Relaxed structures from a DFT study of the reaction O-H* + WF6 → O-WF5* + HF (first ligand exchange) on β-Si3N4(0001) with 6.0 OH and 6.0 NH per nm²

They can include metastable forms, forms that only their symmetry keeps from distorting, and reference structures, such as a clean host or a free molecule. Many lattices were held, and may come from another functional. Learned potentials proposed many of the starting structures, and made any amorphous part.

A slab (6 F, 36 H, 60 N, 9 O, 45 Si and 1 W atoms), relaxed in r2SCAN+rVV10 with the first 60 atoms held:
157
Lattice="13.1581 0 0 -6.5791 11.3953 0 0 0 25" pbc="T T F"
H 10.907 0.976 6
H 6.859 1.361 6
H 1.971 1.461 6
H 4.328 4.775 6
H 0.28 5.159 6
H 8.55 5.26 6
H -2.251 8.573 6
H 6.859 8.958 6
H 1.971 9.058 6
H 4.546 1.866 6.36
H -0.657 2.727 6.36
H 9.268 3.005 6.359
H -2.033 5.664 6.36
H 5.922 6.525 6.36
H 2.69 6.803 6.359
H 4.546 9.463 6.36
H -0.657 10.323 6.36
H -3.89 10.602 6.359
N 8.772 0 7.197
Si 10.487 0.212 7.197
Si 7.731 1.378 7.197
Si 1.52 2.207 7.197
N -0.203 2.392 7.197
N 4.609 2.426 7.197
N 8.752 2.779 7.197
N 2.193 3.798 7.197
Si 3.908 4.011 7.197
Si 1.152 5.177 7.197
Si 8.099 6.006 7.197
N -1.97 6.225 7.197
N 6.376 6.19 7.197
N 2.173 6.577 7.197
N -4.386 7.597 7.197
Si -2.672 7.809 7.197
Si 7.731 8.975 7.197
Si 1.52 9.804 7.197
N -0.203 9.989 7.197
N 4.609 10.023 7.197
N -4.406 10.375 7.197
N 4.386 0 8.649
N 10.985 1.02 8.649
N 1.97 1.372 8.649
N 6.782 1.406 8.649
Si 5.059 1.591 8.649
Si -1.152 2.42 8.649
Si 9.251 3.586 8.649
N -2.193 3.798 8.649
N 4.406 4.818 8.649
N 0.203 5.205 8.649
N 8.549 5.171 8.649
Si -1.52 5.39 8.649
Si 5.427 6.218 8.649
Si 2.672 7.384 8.649
N 4.386 7.597 8.649
N -2.173 8.617 8.649
N 1.97 8.969 8.649
N 6.782 9.003 8.649
Si 5.059 9.188 8.649
Si -1.152 10.017 8.649
Si -3.908 11.183 8.649
N 8.773 0.003 10.112
Si 10.494 0.197 10.096
Si 7.74 1.392 10.095
Si 1.504 2.21 10.097
N -0.221 2.39 10.1
N 4.613 2.412 10.097
N 8.761 2.795 10.101
N 2.195 3.796 10.111
Si 3.913 4 10.098
Si 1.162 5.184 10.097
Si 8.08 6.006 10.102
N -1.963 6.207 10.098
N 6.356 6.199 10.101
N 2.179 6.593 10.102
N -4.386 7.596 10.129
Si -2.666 7.791 10.091
Si 7.738 8.987 10.101
Si 1.512 9.809 10.099
N -0.217 10 10.098
N 4.614 10.004 10.101
N -4.393 10.386 10.101
N 10.994 0.988 11.548
N 1.939 1.375 11.548
N 6.793 1.422 11.543
N 4.415 4.796 11.547
N 0.219 5.191 11.541
N -2.163 8.601 11.541
Si -1.173 10.02 11.542
Si 5.074 1.6 11.563
Si -1.165 2.397 11.564
Si 9.243 3.609 11.565
N 8.52 5.178 11.554
Si -1.494 5.37 11.555
Si 5.409 6.207 11.567
Si 2.65 7.399 11.574
N 1.938 8.98 11.557
N 6.799 9.023 11.555
Si 5.074 9.18 11.567
Si -3.92 11.204 11.564
N 4.382 0.009 11.659
N 10.964 3.788 11.655
N 4.375 7.598 11.666
N -2.016 6.237 12.928
N 2.13 6.531 12.95
Si 10.455 0.219 13.009
Si 7.728 1.368 13.007
Si 1.533 2.215 13.016
N -0.174 2.402 12.976
N 4.567 2.456 12.966
N 8.75 2.739 12.968
Si 3.88 4.033 13.017
Si 1.142 5.151 13.017
Si 8.117 6.009 13.031
N 6.417 6.228 12.962
Si -2.695 7.781 12.969
Si 7.729 8.958 13.026
Si 1.528 9.809 13.025
N -0.201 10.012 12.996
N 4.555 10.038 12.97
N -4.401 10.327 12.963
N 8.755 0 13.107
N 2.187 3.79 13.119
N -4.378 7.601 13.178
H 4.109 1.835 13.635
H 9.513 2.656 13.642
H -0.485 3.11 13.644
H 6.094 6.913 13.647
H -0.441 10.811 13.596
H -2.286 5.64 13.705
H 2.75 6.648 13.746
H 4.125 9.413 13.652
H -3.673 10.309 13.676
H -1.175 9.146 13.838
O -2.044 8.702 14.206
H 1.812 0.473 14.343
O 10.897 1.085 14.319
O 6.746 1.3 14.307
O 2.069 1.406 14.33
H 11.817 1.394 14.256
H 6.021 1.946 14.261
H 8.408 4.234 14.275
O 4.336 4.879 14.332
O 0.187 5.057 14.336
H 5.26 5.17 14.288
O 8.61 5.181 14.341
O 6.751 8.926 14.328
H 6.029 9.573 14.26
O 2.054 9.027 14.351
H -0.225 5.877 14.638
H 1.446 8.419 14.791
F -0.215 7.687 15.519
F -2.434 6.788 15.788
F -1.083 10.118 15.958
F -3.382 9.368 16.146
W -1.787 8.436 16.36
F -0.518 8.574 17.694
F -2.712 7.927 17.876

A slab (6 F, 36 H, 60 N, 9 O, 45 Si and 1 W atoms), relaxed in r2SCAN+rVV10 with the first 60 atoms held:
157
Lattice="13.1581 0 0 -6.5791 11.3953 0 0 0 25" pbc="T T F"
H 10.907 0.976 6
H 6.859 1.361 6
H 1.971 1.461 6
H 4.328 4.775 6
H 0.28 5.159 6
H 8.55 5.26 6
H -2.251 8.573 6
H 6.859 8.958 6
H 1.971 9.058 6
H 4.546 1.866 6.36
H -0.657 2.727 6.36
H 9.268 3.005 6.359
H -2.033 5.664 6.36
H 5.922 6.525 6.36
H 2.69 6.803 6.359
H 4.546 9.463 6.36
H -0.657 10.323 6.36
H -3.89 10.602 6.359
N 8.772 0 7.197
Si 10.487 0.212 7.197
Si 7.731 1.378 7.197
Si 1.52 2.207 7.197
N -0.203 2.392 7.197
N 4.609 2.426 7.197
N 8.752 2.779 7.197
N 2.193 3.798 7.197
Si 3.908 4.011 7.197
Si 1.152 5.177 7.197
Si 8.099 6.006 7.197
N -1.97 6.225 7.197
N 6.376 6.19 7.197
N 2.173 6.577 7.197
N -4.386 7.597 7.197
Si -2.672 7.809 7.197
Si 7.731 8.975 7.197
Si 1.52 9.804 7.197
N -0.203 9.989 7.197
N 4.609 10.023 7.197
N -4.406 10.375 7.197
N 4.386 0 8.649
N 10.985 1.02 8.649
N 1.97 1.372 8.649
N 6.782 1.406 8.649
Si 5.059 1.591 8.649
Si -1.152 2.42 8.649
Si 9.251 3.586 8.649
N -2.193 3.798 8.649
N 4.406 4.818 8.649
N 0.203 5.205 8.649
N 8.549 5.171 8.649
Si -1.52 5.39 8.649
Si 5.427 6.218 8.649
Si 2.672 7.384 8.649
N 4.386 7.597 8.649
N -2.173 8.617 8.649
N 1.97 8.969 8.649
N 6.782 9.003 8.649
Si 5.059 9.188 8.649
Si -1.152 10.017 8.649
Si -3.908 11.183 8.649
N 8.77 0.003 10.107
Si 10.49 0.202 10.093
Si 7.74 1.392 10.096
Si 1.509 2.211 10.097
N -0.218 2.399 10.098
N 4.61 2.4 10.103
N 8.765 2.792 10.102
N 2.194 3.798 10.108
Si 3.913 3.993 10.097
Si 1.16 5.186 10.097
Si 8.077 6.005 10.099
N -1.963 6.213 10.102
N 6.354 6.197 10.1
N 2.18 6.591 10.097
N 8.77 7.594 10.117
Si -2.671 7.795 10.093
Si 7.738 8.986 10.094
Si 1.51 9.808 10.094
N -0.223 9.98 10.117
N 4.607 10.01 10.093
N -4.386 10.383 10.099
N 10.995 1.008 11.535
N 1.958 1.374 11.543
N 6.796 1.413 11.545
N 4.416 4.789 11.542
N 0.216 5.209 11.543
N 8.506 5.168 11.549
N 1.973 8.984 11.537
N 6.782 9.015 11.53
Si 5.077 1.583 11.571
Si -1.161 2.414 11.56
Si 9.243 3.607 11.567
Si -1.497 5.393 11.57
Si 5.402 6.201 11.562
Si 2.661 7.396 11.565
N -2.191 8.6 11.562
Si 5.065 9.185 11.553
Si -1.153 9.981 11.591
Si -3.91 11.195 11.564
N -2.194 3.806 11.669
N 4.38 7.598 11.658
N -2.178 11.379 11.699
N -2.034 6.271 12.95
N 2.159 6.52 12.941
N -4.444 10.323 12.937
Si 10.475 0.239 12.998
Si 7.724 1.368 13.011
Si 1.539 2.212 13.008
N -0.167 2.404 12.971
N 4.575 2.449 12.969
N 8.742 2.748 12.974
Si 3.884 4.024 13.011
Si 1.154 5.15 13.009
Si 8.082 5.99 13.018
N 6.384 6.195 12.975
Si -2.771 7.794 12.969
Si 7.69 8.96 13.001
Si 1.607 9.822 13.004
N -0.139 9.868 13.027
N 4.574 10.06 12.953
N 8.776 0.023 13.091
N 2.192 3.788 13.097
N 8.709 7.584 13.109
H 4.128 1.832 13.649
H 9.51 2.651 13.641
H -0.464 3.124 13.633
H 6.079 6.904 13.644
H 4.132 9.443 13.637
H -2.322 5.652 13.705
H 2.834 6.572 13.701
H -3.826 10.444 13.733
H -0.469 10.523 13.742
H -0.183 8.484 13.985
H 11.828 1.425 14.24
O 10.912 1.104 14.311
O 6.756 1.281 14.318
O 2.088 1.454 14.344
H 6.031 1.927 14.288
H 8.441 4.246 14.29
O 4.323 4.872 14.331
O 0.185 5.049 14.319
H 5.244 5.174 14.28
O 8.619 5.2 14.337
O 6.732 8.926 14.32
O 2.246 9.078 14.308
H 6.015 9.578 14.264
O -2.404 8.636 14.371
H 1.756 0.574 14.547
H -0.215 5.893 14.571
F 0.014 7.768 14.63
H 1.741 8.328 14.652
F -3.475 10.57 15.772
F -4.188 8.118 16.247
W -2.562 8.982 16.178
F -0.976 9.939 16.161
F -1.716 7.427 16.675
F -2.762 9.417 17.965

A slab (6 F, 36 H, 60 N, 9 O, 45 Si and 1 W atoms), relaxed in r2SCAN+rVV10 with the first 60 atoms held:
157
Lattice="13.1581 0 0 -6.5791 11.3953 0 0 0 25" pbc="T T F"
H 10.907 0.976 6
H 6.859 1.361 6
H 1.971 1.461 6
H 4.328 4.775 6
H 0.28 5.159 6
H 8.55 5.26 6
H -2.251 8.573 6
H 6.859 8.958 6
H 1.971 9.058 6
H 4.546 1.866 6.36
H -0.657 2.727 6.36
H 9.269 3.005 6.359
H -2.033 5.664 6.36
H 5.922 6.525 6.36
H 2.689 6.803 6.359
H 4.546 9.463 6.36
H -0.657 10.323 6.36
H -3.89 10.602 6.359
N 8.772 0 7.197
Si 10.487 0.212 7.197
Si 7.731 1.379 7.197
Si 1.52 2.207 7.197
N -0.203 2.392 7.197
N 4.609 2.426 7.197
N 8.752 2.779 7.197
N 2.193 3.798 7.197
Si 3.908 4.011 7.197
Si 1.152 5.177 7.197
Si 8.099 6.006 7.197
N -1.97 6.225 7.197
N 6.376 6.191 7.197
N 2.173 6.577 7.197
N -4.386 7.597 7.197
Si -2.672 7.809 7.197
Si 7.731 8.975 7.197
Si 1.52 9.804 7.197
N -0.203 9.989 7.197
N 4.609 10.023 7.197
N -4.406 10.375 7.197
N 4.386 0 8.649
N 10.985 1.02 8.649
N 1.97 1.372 8.649
N 6.783 1.406 8.649
Si 5.059 1.591 8.649
Si -1.152 2.42 8.649
Si 9.251 3.586 8.649
N -2.193 3.799 8.649
N 4.406 4.818 8.649
N 0.203 5.205 8.649
N 8.549 5.171 8.649
Si -1.52 5.389 8.649
Si 5.427 6.218 8.649
Si 2.672 7.384 8.649
N 4.386 7.597 8.649
N -2.173 8.617 8.649
N 1.97 8.969 8.649
N 6.782 9.003 8.649
Si 5.059 9.188 8.649
Si -1.152 10.017 8.649
Si -3.908 11.183 8.649
N 8.772 0 10.119
Si 10.493 0.198 10.098
Si 7.74 1.391 10.098
Si 1.504 2.209 10.098
N -0.222 2.397 10.1
N 4.614 2.408 10.1
N 8.765 2.792 10.1
N 2.193 3.798 10.12
Si 3.913 3.996 10.097
Si 1.161 5.189 10.097
Si 8.084 6.007 10.097
N -1.965 6.207 10.099
N 6.359 6.194 10.098
N 2.187 6.589 10.097
N -4.386 7.597 10.119
Si -2.665 7.795 10.098
Si 7.741 8.988 10.097
Si 1.504 9.807 10.097
N -0.222 9.995 10.1
N 4.614 10.006 10.097
N -4.393 10.389 10.1
N 4.417 4.79 11.548
N 0.221 5.229 11.549
N 8.521 5.174 11.549
N -2.163 8.59 11.549
N 1.942 8.972 11.547
N 6.8 9.026 11.546
N 10.997 0.991 11.551
N 1.939 1.377 11.551
N 6.801 1.429 11.551
Si 5.08 1.587 11.564
Si -1.166 2.405 11.564
Si 9.245 3.605 11.564
Si -1.5 5.385 11.563
Si 5.414 6.201 11.56
Si 2.668 7.404 11.558
Si 5.08 9.181 11.558
Si -1.166 10.002 11.564
Si -3.915 11.203 11.565
N 4.385 0 11.663
N -2.193 3.799 11.657
N 4.388 7.595 11.652
Si 10.472 0.211 13.015
Si 7.736 1.359 13.017
Si 1.532 2.221 13.018
N -0.172 2.424 12.971
N 4.567 2.444 12.97
N 8.763 2.733 12.971
Si 3.89 4.02 13.016
Si 1.157 5.164 13.014
Si 8.112 6.02 13.013
N -2.012 6.241 12.969
N 6.409 6.22 12.965
N 2.189 6.533 12.963
Si -2.689 7.818 13.016
Si 7.729 8.958 13.014
Si 1.536 9.812 13.015
N -0.167 10.015 12.968
N 4.565 10.03 12.962
N -4.403 10.333 12.97
N 2.192 3.801 13.144
N -4.387 7.599 13.138
N 2.194 11.392 13.141
H 4.1 1.822 13.633
H 9.534 2.652 13.637
H -0.489 3.133 13.635
H -2.47 5.615 13.635
H 2.96 6.44 13.626
H 6.104 6.935 13.628
H 4.1 9.408 13.626
H -3.631 10.237 13.633
H -0.471 10.728 13.633
H 1.866 0.439 14.246
H 11.846 1.394 14.238
H 6.025 1.96 14.245
H 8.448 4.243 14.249
H 5.267 5.201 14.243
H -0.553 5.79 14.219
H 1.87 8.03 14.243
H 6.018 9.555 14.244
O 10.94 1.053 14.328
O 6.753 1.32 14.32
O 2.056 1.39 14.322
O 4.348 4.892 14.318
O 0.18 5.157 14.319
O 8.628 5.196 14.323
O -2.238 8.69 14.32
O 6.747 8.915 14.317
H -1.316 8.992 14.256
O 2.061 8.981 14.318
F 10.968 3.711 15.197
F -1.848 5.896 16.475
F -0.255 3.86 16.958
W -2.066 4.144 17.001
F 9.269 4.351 17.077
F 10.869 2.374 17.437
F -1.943 4.645 18.76

A slab (6 F, 36 H, 60 N, 9 O, 45 Si and 1 W atoms), relaxed in r2SCAN+rVV10 with the first 60 atoms held:
157
Lattice="13.1581 0 0 -6.5791 11.3953 0 0 0 25" pbc="T T F"
H 10.907 0.976 6
H 6.859 1.361 6
H 1.971 1.461 6
H 4.328 4.775 6
H 0.28 5.159 6
H 8.55 5.26 6
H -2.251 8.573 6
H 6.859 8.958 6
H 1.971 9.058 6
H 4.546 1.866 6.36
H -0.657 2.727 6.36
H 9.269 3.005 6.359
H -2.033 5.664 6.36
H 5.922 6.525 6.36
H 2.689 6.803 6.359
H 4.546 9.463 6.36
H -0.657 10.323 6.36
H -3.89 10.602 6.359
N 8.772 0 7.197
Si 10.487 0.212 7.197
Si 7.731 1.379 7.197
Si 1.52 2.207 7.197
N -0.203 2.392 7.197
N 4.609 2.426 7.197
N 8.752 2.779 7.197
N 2.193 3.798 7.197
Si 3.908 4.011 7.197
Si 1.152 5.177 7.197
Si 8.099 6.006 7.197
N -1.97 6.225 7.197
N 6.376 6.191 7.197
N 2.173 6.577 7.197
N -4.386 7.597 7.197
Si -2.672 7.809 7.197
Si 7.731 8.975 7.197
Si 1.52 9.804 7.197
N -0.203 9.989 7.197
N 4.609 10.023 7.197
N -4.406 10.375 7.197
N 4.386 0 8.649
N 10.985 1.02 8.649
N 1.97 1.372 8.649
N 6.783 1.406 8.649
Si 5.059 1.591 8.649
Si -1.152 2.42 8.649
Si 9.251 3.586 8.649
N -2.193 3.799 8.649
N 4.406 4.818 8.649
N 0.203 5.205 8.649
N 8.549 5.171 8.649
Si -1.52 5.389 8.649
Si 5.427 6.218 8.649
Si 2.672 7.384 8.649
N 4.386 7.597 8.649
N -2.173 8.617 8.649
N 1.97 8.969 8.649
N 6.782 9.003 8.649
Si 5.059 9.188 8.649
Si -1.152 10.017 8.649
Si -3.908 11.183 8.649
N 8.773 0.003 10.117
Si 10.493 0.199 10.098
Si 7.738 1.39 10.101
Si 1.504 2.21 10.098
N -0.221 2.4 10.099
N 4.614 2.405 10.101
N 8.766 2.79 10.097
N 2.193 3.798 10.121
Si 3.915 3.993 10.098
Si 1.162 5.19 10.097
Si 8.082 6.005 10.096
N -1.965 6.211 10.1
N 6.358 6.192 10.099
N 2.188 6.589 10.097
N 8.769 7.594 10.12
Si -2.67 7.798 10.099
Si 7.739 8.987 10.096
Si 1.51 9.808 10.097
N -0.219 9.988 10.1
N 4.618 10.008 10.098
N -4.396 10.388 10.098
N 11.002 0.992 11.55
N 4.415 4.787 11.55
N 0.22 5.231 11.548
N 8.518 5.168 11.546
N 1.977 8.985 11.538
N 6.799 9.021 11.546
N 1.937 1.376 11.551
N 6.8 1.427 11.553
Si 5.081 1.58 11.567
Si -1.165 2.406 11.562
Si 9.243 3.596 11.562
Si -1.5 5.385 11.559
Si 5.411 6.198 11.56
Si 2.671 7.408 11.556
N -2.183 8.6 11.558
Si 5.078 9.182 11.559
Si -1.157 10 11.567
Si -3.915 11.202 11.559
N -2.194 3.8 11.658
N 4.391 7.594 11.656
N -2.197 11.39 11.657
N -0.14 9.983 12.927
Si 10.478 0.216 13.017
Si 7.727 1.344 13.027
Si 1.531 2.221 13.017
N -0.172 2.43 12.969
N 4.562 2.439 12.968
N 8.763 2.724 12.966
Si 3.889 4.015 13.018
Si 1.158 5.167 13.012
Si 8.104 6.006 13.007
N -2.018 6.237 12.972
N 6.403 6.211 12.969
N 2.189 6.533 12.958
Si -2.695 7.813 13.005
Si 7.727 8.951 13.01
Si 1.541 9.812 13.01
N 4.579 10.035 12.971
N -4.407 10.329 12.965
N 8.763 7.585 13.142
N 2.205 11.391 13.143
N 2.189 3.801 13.151
H 4.116 1.815 13.641
H 9.54 2.629 13.624
H -0.483 3.146 13.628
H -2.508 5.603 13.607
H 2.956 6.451 13.627
H 6.103 6.932 13.627
H 4.096 9.414 13.624
H -3.632 10.249 13.624
H -0.606 10.221 13.796
H 1.849 0.431 14.225
H 11.852 1.41 14.232
H 8.46 4.215 14.206
H 5.268 5.198 14.233
H -0.574 5.793 14.161
H 6.014 9.545 14.229
O 10.944 1.073 14.325
O 2.041 1.38 14.321
O 6.774 1.354 14.346
H 6.042 1.986 14.261
O 4.351 4.884 14.32
O 0.164 5.169 14.307
O 8.629 5.171 14.309
H 1.846 8.043 14.261
O -2.212 8.72 14.293
O 6.752 8.915 14.32
O 2.069 8.987 14.319
H -2.469 8.361 15.149
F -2.179 3.781 15.394
F -2.209 6.217 16.199
F 9.119 4.533 17.085
W -2.206 4.573 17.065
F -0.376 4.588 17.13
F 10.969 2.925 17.864
F -2.244 5.448 18.678

A slab (6 F, 36 H, 60 N, 9 O, 45 Si and 1 W atoms), relaxed in r2SCAN+rVV10 with the first 60 atoms held:
157
Lattice="13.1581 0 0 -6.5791 11.3953 0 0 0 25" pbc="T T F"
H 10.907 0.976 6
H 6.859 1.361 6
H 1.971 1.461 6
H 4.328 4.775 6
H 0.28 5.159 6
H 8.55 5.26 6
H -2.251 8.573 6
H 6.859 8.958 6
H 1.971 9.058 6
H 4.546 1.866 6.36
H -0.657 2.727 6.36
H 9.269 3.005 6.359
H -2.033 5.664 6.36
H 5.922 6.525 6.36
H 2.689 6.803 6.359
H 4.546 9.463 6.36
H -0.657 10.323 6.36
H -3.89 10.602 6.359
N 8.772 0 7.197
Si 10.487 0.212 7.197
Si 7.731 1.379 7.197
Si 1.52 2.207 7.197
N -0.203 2.392 7.197
N 4.609 2.426 7.197
N 8.752 2.779 7.197
N 2.193 3.798 7.197
Si 3.908 4.011 7.197
Si 1.152 5.177 7.197
Si 8.099 6.006 7.197
N -1.97 6.225 7.197
N 6.376 6.191 7.197
N 2.173 6.577 7.197
N -4.386 7.597 7.197
Si -2.672 7.809 7.197
Si 7.731 8.975 7.197
Si 1.52 9.804 7.197
N -0.203 9.989 7.197
N 4.609 10.023 7.197
N -4.406 10.375 7.197
N 4.386 0 8.649
N 10.985 1.02 8.649
N 1.97 1.372 8.649
N 6.783 1.406 8.649
Si 5.059 1.591 8.649
Si -1.152 2.42 8.649
Si 9.251 3.586 8.649
N -2.193 3.799 8.649
N 4.406 4.818 8.649
N 0.203 5.205 8.649
N 8.549 5.171 8.649
Si -1.52 5.389 8.649
Si 5.427 6.218 8.649
Si 2.672 7.384 8.649
N 4.386 7.597 8.649
N -2.173 8.617 8.649
N 1.97 8.969 8.649
N 6.782 9.003 8.649
Si 5.059 9.188 8.649
Si -1.152 10.017 8.649
Si -3.908 11.183 8.649
Si 10.488 0.202 10.1
Si 7.736 1.383 10.095
Si 1.507 2.211 10.097
N -0.221 2.392 10.102
N 4.616 2.409 10.098
N 8.755 2.79 10.099
N 2.194 3.801 10.117
Si 3.913 3.996 10.097
Si 1.161 5.19 10.099
Si 8.088 6.01 10.099
N -1.964 6.208 10.098
N 6.362 6.195 10.099
N 2.188 6.589 10.096
N -4.386 7.6 10.122
Si -2.664 7.794 10.096
Si 7.74 8.991 10.097
Si 1.502 9.803 10.097
N -0.223 9.986 10.1
N 4.615 10.011 10.097
N -4.395 10.391 10.1
N 2.191 11.391 10.117
N 1.975 1.393 11.541
N 6.789 1.383 11.535
N 4.422 4.792 11.546
N 1.939 8.967 11.547
N 6.798 9.03 11.548
N 10.97 1.005 11.556
Si 5.076 1.58 11.557
Si -1.167 2.405 11.569
Si 9.24 3.599 11.562
N 10.959 3.799 11.643
N 0.222 5.227 11.552
N 8.535 5.187 11.559
Si -1.499 5.376 11.558
Si 5.411 6.206 11.555
Si 2.667 7.4 11.558
N -2.166 8.589 11.551
Si 5.076 9.191 11.559
Si -1.166 10 11.563
Si -3.915 11.21 11.56
N 4.388 7.602 11.655
N -2.195 11.389 11.662
N -0.15 2.377 12.93
N 8.703 2.734 12.925
Si 10.455 0.233 13.015
Si 7.719 1.358 13.004
Si 1.533 2.218 13.014
N 4.576 2.44 12.966
Si 3.897 4.015 13.013
Si 1.154 5.149 13.02
Si 8.104 6.028 13.001
N -2.015 6.24 12.961
N 6.404 6.234 12.968
N 2.193 6.523 12.958
Si -2.691 7.815 13.012
Si 7.728 8.973 13.012
Si 1.528 9.803 13.014
N -0.177 9.999 12.977
N 4.558 10.049 12.962
N -4.405 10.342 12.966
N 2.202 3.797 13.145
N 2.176 11.386 13.148
N -4.394 7.609 13.152
H 4.104 1.819 13.625
H -2.446 5.596 13.622
H 2.969 6.423 13.615
H 6.103 6.974 13.605
H 4.085 9.422 13.615
H -3.64 10.266 13.637
H -0.476 10.725 13.632
H -0.637 2.56 13.801
H 9.026 3.13 13.801
H 6.032 1.975 14.242
H 5.284 5.21 14.196
H -0.525 5.822 14.22
H 1.893 8.013 14.216
H 6.012 9.574 14.222
H 1.824 0.461 14.281
O 10.972 1.054 14.342
O 6.754 1.327 14.323
O 2.058 1.401 14.329
O 4.372 4.886 14.312
O 0.207 5.194 14.345
O 8.605 5.153 14.306
O -2.233 8.659 14.334
O 6.741 8.933 14.315
H -1.316 8.975 14.256
O 2.059 8.968 14.315
H 10.357 0.999 15.08
F -2.162 3.879 15.084
H 8.6 5.636 15.14
F -0.383 2.893 16.689
F 10.254 2.214 16.912
W -1.953 3.802 16.915
F -1.079 5.41 16.938
F 9.607 4.723 17.072
F -1.823 3.679 18.74

A slab (6 F, 36 H, 60 N, 9 O, 45 Si and 1 W atoms), relaxed in r2SCAN+rVV10 with the first 60 atoms held:
157
Lattice="13.1581 0 0 -6.5791 11.3953 0 0 0 25" pbc="T T F"
H 10.907 0.976 6
H 6.859 1.361 6
H 1.971 1.461 6
H 4.328 4.775 6
H 0.28 5.159 6
H 8.55 5.26 6
H -2.251 8.573 6
H 6.859 8.958 6
H 1.971 9.058 6
H 4.546 1.866 6.36
H -0.657 2.727 6.36
H 9.268 3.005 6.359
H -2.033 5.664 6.36
H 5.922 6.525 6.36
H 2.69 6.803 6.359
H 4.546 9.463 6.36
H -0.657 10.323 6.36
H -3.89 10.602 6.359
N 8.772 0 7.197
Si 10.487 0.212 7.197
Si 7.731 1.378 7.197
Si 1.52 2.207 7.197
N -0.203 2.392 7.197
N 4.609 2.426 7.197
N 8.752 2.779 7.197
N 2.193 3.798 7.197
Si 3.908 4.011 7.197
Si 1.152 5.177 7.197
Si 8.099 6.006 7.197
N -1.97 6.225 7.197
N 6.376 6.19 7.197
N 2.173 6.577 7.197
N -4.386 7.597 7.197
Si -2.672 7.809 7.197
Si 7.731 8.975 7.197
Si 1.52 9.804 7.197
N -0.203 9.989 7.197
N 4.609 10.023 7.197
N -4.406 10.375 7.197
N 4.386 0 8.649
N 10.985 1.02 8.649
N 1.97 1.372 8.649
N 6.782 1.406 8.649
Si 5.059 1.591 8.649
Si -1.152 2.42 8.649
Si 9.251 3.586 8.649
N -2.193 3.798 8.649
N 4.406 4.818 8.649
N 0.203 5.205 8.649
N 8.549 5.171 8.649
Si -1.52 5.39 8.649
Si 5.427 6.218 8.649
Si 2.672 7.384 8.649
N 4.386 7.597 8.649
N -2.173 8.617 8.649
N 1.97 8.969 8.649
N 6.782 9.003 8.649
Si 5.059 9.188 8.649
Si -1.152 10.017 8.649
Si -3.908 11.183 8.649
N 8.772 0 10.119
Si 10.493 0.198 10.097
Si 7.74 1.39 10.097
Si 1.505 2.209 10.098
N -0.221 2.397 10.099
N 4.614 2.408 10.1
N 8.765 2.79 10.098
N 2.193 3.798 10.118
Si 3.913 3.996 10.098
Si 1.162 5.189 10.097
Si 8.083 6.008 10.098
N -1.966 6.208 10.099
N 6.358 6.195 10.1
N 2.187 6.59 10.1
N -4.386 7.597 10.119
Si -2.666 7.796 10.098
Si 7.74 8.988 10.098
Si 1.504 9.806 10.098
N -0.221 9.994 10.1
N 4.614 10.005 10.1
N -4.393 10.389 10.1
N 10.996 0.994 11.547
N 1.943 1.376 11.549
N 6.8 1.427 11.549
N 4.414 4.794 11.549
N 0.22 5.226 11.547
N 8.521 5.174 11.547
N -2.163 8.592 11.549
N 1.945 8.974 11.549
N 6.8 9.023 11.549
Si 5.079 1.588 11.565
Si -1.166 2.405 11.561
Si 9.244 3.605 11.561
Si -1.5 5.385 11.561
Si 5.414 6.202 11.564
Si 2.665 7.403 11.564
Si 5.079 9.184 11.564
Si -1.164 10.002 11.564
Si -3.914 11.201 11.565
N 4.386 0 11.665
N -2.193 3.798 11.658
N 4.386 7.597 11.664
Si 10.47 0.222 13.014
Si 7.734 1.36 13.013
Si 1.533 2.219 13.013
N -0.17 2.421 12.966
N 4.569 2.447 12.966
N 8.76 2.735 12.966
Si 3.889 4.02 13.016
Si 1.151 5.158 13.014
Si 8.116 6.014 13.015
N -2.01 6.24 12.965
N 6.412 6.214 12.969
N 2.175 6.534 12.969
Si -2.688 7.815 13.013
Si 7.733 8.955 13.016
Si 1.537 9.815 13.015
N -0.165 10.013 12.967
N 4.568 10.042 12.968
N -4.402 10.33 12.967
N 8.773 0.001 13.14
N 2.192 3.799 13.139
N -4.386 7.595 13.14
H 4.124 1.831 13.648
H 9.532 2.64 13.628
H -0.475 3.135 13.63
H -2.477 5.619 13.629
H 2.945 6.441 13.634
H 6.109 6.93 13.632
H 4.102 9.421 13.632
H -3.646 10.253 13.648
H -0.476 10.706 13.648
H 11.844 1.401 14.246
H 8.452 4.234 14.244
H 5.262 5.197 14.25
H 1.848 0.445 14.269
O 10.926 1.091 14.319
O 6.764 1.33 14.324
O 2.043 1.395 14.325
H 6.039 1.975 14.268
O 4.342 4.891 14.321
O 0.172 5.116 14.32
O 8.643 5.184 14.318
H -0.554 5.758 14.251
H 1.868 8.04 14.255
O -2.229 8.669 14.325
O 6.752 8.912 14.32
H -1.309 8.974 14.269
O 2.064 8.989 14.321
H 6.026 9.555 14.25
F 4.472 1.493 16.018
F -0.947 10.561 16.032
F -3.542 10.721 16.023
W 4.377 -0.001 17.096
F 3.117 0.828 18.14
F 5.715 0.681 18.15
F -2.291 9.899 18.155
